crystal & symmetry & system & functional & remark & result \\
\hline
Ru$_2$Al$_3$ & I4/mmm & vacancy-mediated migration of Mg, Ru sublattice, paired with V_Ru, rich limits at the elemental references or the onset of spontaneous vacancy formation, other compounds not considered & optB86b-vdW on r²SCAN geometries & the same calculation in r2SCAN missed its lab check; an upper bound; diffusion in real samples may be far faster & Q with thermal equilibrium vacancies (Ru-rich limit) 5.09 eV; Q with thermal equilibrium vacancies (Al-rich limit) 3.42 eV \\
a-InGaZnO (In:Ga:Zn = 1:1:2) & - & Ga atom (neighbours O at 1.84, 1.84, 1.88 and 1.90 Å; nearest metal In at 3.08 Å; 6.63 Å from the defect) at an O vacancy holding one H (charge 0; as H on metal; the missing O was bonded to 2 Ga and 1 Zn; nearest metals Ga at 1.5 Å, Zn at 2.0 Å, In at 3.0 Å, Zn at 3.2 Å and Zn at 3.3 Å) & LAK on r²SCAN geometries & not checked against measurements; a learned potential made the glass; the isotropic part lacks core polarization; this form is never the stable one in HSE06 & Ga-69 isotropic HFCC 143 MHz; ⁶⁹Ga principal hyperfine coupling (smallest in magnitude) 138 MHz; gallium-69 principal hyperfine parameter A of intermediate magnitude 138 MHz; largest-magnitude principal value of the ⁶⁹Ga hyperfine tensor 153 MHz \\
polar Pca2₁ phase of HfO$_2$ with 12.5 cat.% Gd and compensating vacancies on 3.12% of O sites & - & (111) film, -2% biaxial strain, Hf$_{28}$Gd$_4$O$_{62}$ SQS cell, homogeneous polarization switching with polar and spacer layers interchanged & DFT (PBEsol) & the same calculation in r2SCAN+rVV10 missed its lab check; includes an atom's hop to another site; real films switch at far lower fields & intrinsic E$_c$ from the steepest slope of the path (forward) 11.5 MV/cm; intrinsic coercive field from max. dE/dP along the path, backward switching 3.1 MV/cm \\
amorphous SiO2 with 4.1 OH per nm² & - & band of the antisymmetric Si-C stretch of CH3 bonded to Si (mixed with the rock of CH3 bonded to Si; motion of the slab's own bonds; 2 modes per cell) at the reacting site after the step O-H* + SiMe3Cl → O-SiMe3* + HCl, 1.5 nm² cell & rev-vdW-DF2 & not checked against measurements; one small patch, and a learned potential made the glass; the product may have lower forms; less sure, as it couples to atoms that were held & IR band intensity per simulation cell (electric field along the surface normal) 32 km/mol \\
Mo$_3$Si & Pm-3n & one N atom captured by the Si monovacancy, N coordinated by 4 Mo, one Mo_Si antisite, vacancy formation included, N from NH$_3$ releasing H$_2$, removed Si referenced to elemental Si & RPBE on rescaled r²SCAN geometries & not checked against measurements & solution energy E$_{sol}$ excluding zero-point energy 4.79 eV; zero-point-corrected dissolution energy (zero-point term from r²SCAN) 4.38 eV \\
amorphous HfO$_2$ on an amorphous Al$_2$O$_3$ substrate & - & O atom (bonded to 4 Hf at 2.00 to 2.37 Å; 2.2 Å from the defect's centre; 2.2 Å into the amorphous HfO2 from the interface) at an O vacancy (charge 0; 0.5 Å into the amorphous HfO2 from the interface) in a stack & PBEsol ΔSCF on HSE06 geometries & atoms' shifts narrowly missed their lab check; one small model of the interface & ΔE$_B$(O 1s) referenced to the average line position inside the a-HfO$_2$ layer without the defect 0.80 eV; O 1s core-level shift in the initial-state approximation, relative to the average for atoms inside the amorphous HfO$_2$ in the absence of the defect 0.67 eV; total minus initial-state O 1s BE shift, both measured from the mean line inside the amorphous HfO$_2$ with the defect absent 0.13 eV \\
amorphous Ga-Zn-O with Ga:Zn = 2:1 & - & H atom (neighbours Ga at 1.59 Å (which has 4 O); nearest O at 2.54 and 2.71 Å) at interstitial H (charge -1; as H on metal; nearest metals Ga at 1.6 Å, Zn at 2.5 Å, Zn at 3.0 Å, Zn at 3.1 Å and Zn at 3.2 Å) & r2SCAN meta-GGA & such values missed their lab check, which had only other elements; a learned potential made the glass; usually not the lowest form at this charge & ²H quadrupole coupling constant C_Q 0.067 MHz; EFG tensor asymmetry 0.08 \\
amorphous In-Zn-O with In:Zn = 1:1 & - & O atom (neighbours Zn at 1.92 Å (which has 4 O), Zn at 2.00 Å (5 O), In at 2.09 Å (5 O), Zn at 2.16 Å (6 O)), quenched structure 6, no defects & r²SCAN ΔSCF & not checked against measurements; a learned potential made the glass & O 1s chemical shift in binding energy, referenced to the average of all O sites in the defect-free film -0.20 eV \\
amorphous In-Zn-O with In:Zn = 2:1 & - & In atom (bonded to 5 O; 2.28 Å from the defect) at an O vacancy (charge +2; the missing O was bonded to 4 In and 1 Zn; nearest metals In at 2.3 Å, In at 2.3 Å, Zn at 2.4 Å, In at 2.4 Å and In at 2.5 Å) & HSE06 on r²SCAN geometries & such values missed their lab check, which had only other elements; a learned potential made the glass & ¹¹⁵In quadrupolar coupling constant C_Q 124 MHz \\
polar orthorhombic HfO$_2$ & Pca2$_1$ & Ta$_{\mathrm{Hf}}$–Mg$_{\mathrm{Hf}}$, charge -2, spin 1/2, about C1 symmetry, nucleus: Ta with 7 O at 1.94 to 2.40 Å, part of the defect and with the most spin & DD-PBE0 on HSE06 geometries & the electron may be partly the host's own & spin-up minus spin-down electron count in the atom's Voronoi cell 0.699 electrons \\
GaN(0001) with an Cl to top-Ga ratio of 3:4 & - & recoil ejection of Cl from the surface, Cl sitting 0.24 Å below the top atom, 2-fold coordinated to substrate Ga, kicked straight out along the normal, lateral cell area 1.05 nm², 0 K & r2SCAN meta-GGA & not checked against measurements & energy to remove a neutral Cl atom to infinity without relaxation 4.36 eV \\
amorphous In-Ga-Zn oxide (In:Ga:Zn = 2:3:1) & - & Ga atom (with a share of the trapped electrons; neighbours O at 1.84, 1.90 and 1.91 Å; nearest metal Ga at 2.43 Å; 4.59 Å from the defect) at an O vacancy holding one H (charge -1; as H on metal; the missing O was bonded to 2 In and 1 Ga; nearest metals In at 1.6 Å, Ga at 2.4 Å, In at 2.4 Å, Ga at 2.8 Å and Zn at 3.1 Å) & r2SCAN meta-GGA & not checked against measurements; a learned potential made the glass; metals trap two of the electrons, and in HSE06 such forms are almost never as stable as charge +1; without the cell's charged background, about 0.2 eV higher per unit of positive charge; with the core hole its sign may differ & ΔE$_B$(Ga 1s, initial state) with respect to the pristine-film Ga average -0.05 eV; Ga 1s binding energy shift without final-state effects, relative to the same atom in the absence of the defect -0.42 eV \\
wurtzite AlN & P6$_3$mc & N$_{\mathrm{i}}$–Sc$_{\mathrm{Al}}$, charge 0, spin 1/2, about Cs symmetry, nucleus: Sc with 6 N at 2.03 to 2.78 Å, part of the defect, 2.08 Å from the atom with the most spin & PBEsol on HSE06 geometries & transition-metal guests' couplings missed their lab check & isotropic ⁴⁵Sc hyperfine coupling constant A$_{iso}$ -10.2 MHz; (A$_∥$ − a$_{iso}$)/2 for the ⁴⁵Sc nucleus 0.66 MHz \\
a-InGaZnO (In:Ga:Zn = 1:4:1) & - & O atom (neighbours Ga at 1.82 Å (which has 4 O), In at 2.11 Å (5 O), In at 2.35 Å (5 O); 2.78 Å from the defect) at interstitial H (charge -1; as H on metal; nearest metals Ga at 1.6 Å, Ga at 2.1 Å, In at 3.1 Å, Ga at 3.3 Å and Ga at 3.4 Å) & LAK on r²SCAN geometries & such values missed their lab check; a learned potential made the glass; usually not the lowest form at this charge; includes a lasting rearrangement of the glass & ¹⁷O QCC (C_Q) 4.62 MHz; EFG tensor asymmetry 0.54 \\
C-on-Si substitution near the interface of a nitrided SiO$_2$ layer on 4H-SiC(11-20) & - & 2.3 Å into 4H-SiC from interface 1, site bonded to 3 C + 1 N & TASK & one site in one model; the same calculation in HSE06 missed its lab check & effective correlation energy U_eff at charge state 0 3.35 eV; effective correlation energy U_eff at charge state -1 0.22 eV \\
HCN adsorbed on Al-terminated NiAl(100) & - & - & rev-vdW-DF2 & this method missed its lab check & adsorption energy E$_{ads}$ (negative = bound) -2.45 eV; formation energy (gas-phase references: CH$_4$, NH$_3$, H$_2$) 0.76 eV \\
gaseous GeMe2(NH2) & - & name: amidodimethylgermanium & G0W0@ωB97X-D3(BJ)//ωB97X-D3(BJ) & not checked against measurements & ionization energy of occupied level 1, counted from the highest, degenerate levels grouped 7.2 eV; ionization energy of occupied level 2, counted from the highest, degenerate levels grouped 9.8 eV; ionization energy of occupied level 3, counted from the highest, degenerate levels grouped 10.5 eV; ionization energy of occupied level 4, counted from the highest, degenerate levels grouped 10.6 eV; ionization energy of occupied level 5, counted from the highest, degenerate levels grouped 10.9 eV; ionization energy of occupied level 6, counted from the highest, degenerate levels grouped 11.9 eV \\
elementary step H$_2$O* ⟶ OH* + H* on a Ru(0001) surface precovered with 4-isopropyltoluene at 0.6 nm⁻² & - & 1.59 nm² cell, cymene: p-cymene & rev-vdW-DF2 & this method missed its lab check on clean surfaces' barriers & activation energy (E$_a$) relative to the adsorbed reactant state 0.62 eV; reverse activation barrier from the separately adsorbed products 1.09 eV \\
amorphous Al$_2$O$_3$ sandwiched between Mo(110) electrodes with 6.2 additional O atoms/nm² & - & interstitial H (3.3 Å into the electrode from the electrode's outer plane; nearest its centre are H at 0.0 Å, Mo at 1.9 Å and Mo at 1.9 Å) in a stack & PBEsol on r²SCAN geometries & atoms' shifts narrowly missed their lab check; one small model of the interface; the stack has a lower, rebuilt form & initial-state ΔBE(Mo 3d) due to the defect (avg. of 3 atoms, 3.6 Å from defect center) 0.01 eV; change in initial-state Mo 3d binding energy caused by the defect at one atom 3.7 Å from its centre 0.00 eV; change in initial-state Mo 3d binding energy caused by the defect at one atom 3.8 Å from its centre 0.00 eV; change in initial-state Mo 3d binding energy caused by the defect at one atom 3.9 Å from its centre -0.03 eV \\
zincblende ZnS(110) surface with one H$_2$S adsorbed per surface Zn atom and 1/3 of the molecules dissociated to SH + H & - & band of the scissor of SH2 bonded to Zn (3 modes per cell) at the reacting site before the step S-H* + HfCl4 → S-HfCl3* + HCl, 1.2 nm² surface cell & r²SCAN+rVV10 & - & intensity-weighted average harmonic wavenumber 1160 1/cm; harmonic wavenumber after deuteration (H → D) 832 1/cm \\
Ge(111)-2×2 with adatoms, otherwise clean & - & reaction I* + H* → HI(g) (recombinative desorption) at an adatom and the nearest rest atom (Ge-I and Sn-H), 1.66 nm² supercell & r²SCAN+rVV10 & the saddle may be that of another motion & transition-state interatomic distance of the I–H bond made in the reaction 1.70 Å; transition-state interatomic distance of the Sn–H bond broken in the reaction 2.33 Å; transition-state interatomic distance of the Ge–I bond broken in the reaction 3.85 Å; lower bound on the imaginary frequency of the transition state 11 1/cm \\
H/Si(100)-(2×1) (1 H per dimer atom) + HCl (2.5 nm⁻²) & - & recoil ejection of SiHCl from the surface, surface-normal impulse toward the vacuum on all of SiHCl, linked to the slab by 2 Si–Si bonds, its Si located 3.12 Å below the uppermost atom, 1.18 nm² cell at 0 K & r2SCAN meta-GGA & this method missed its lab check on differences between elements' cohesive energies & neutral SiHCl removal energy at frozen geometry 4.62 eV \\
aqueous [Ti(C2H3O3)(OH)(H2O)4]²⁺ & - & octahedral, singlet, ligand bound by 1 alcohol O, protonated at carboxyl O; ligand, in any protonation state: glycolate & B3LYP-D4/C-PCM with 12 explicit outer waters & - & average bond distance between Ti and the ligand's alcohol O 1.794 Å; mean Ti–OH bond distance 1.776 Å; average Ti–O$_w$ bond distance 2.092 Å; n$_{HB}$ donated to outer-shell waters 9; number of hydrogen bonds accepted from outer-sphere water molecules 1 \\
monoclinic ZrO2 & P21/c & Te on O's site, charge -1, spin 1/2, on the O site with 3 Zr at a mean 2.09 Å, about C1 symmetry, nucleus: Zr with 7 O at 2.06 to 2.26 Å, 3.22 Å from the atom with the most spin & r²SCAN on HSE06 geometries & not checked against measurements & quadrupolar coupling constant of ⁹¹Zr -32.2 MHz \\